According to r²SCAN+rVV10, a 2-atom Al cluster on α-cristobalite SiO2(101) with 4.9 single silanols per nm² (lowest heaped or upright form) has a shortest Al-Al distance within the cluster of 2.55 Å, a shortest distance to a surface O atom of 2.02 Å, a net Bader charge on the cluster of 0.24 e, a net Hirshfeld spin moment on the cluster of 1.6 μB and an adhesion energy against the free cluster frozen in this shape (positive if bound) of 0.77 eV.

According to r²SCAN+rVV10, Al5 cluster on Al(111) (most favorable lying-down configuration) has a shortest Al-Al distance within the cluster of 2.67 Å, a shortest distance to a surface Al atom of 2.70 Å, a net Hirshfeld spin moment on the cluster of 0.0 μB and an adhesion energy against the free cluster frozen in this shape (positive if bound) of 7.77 eV.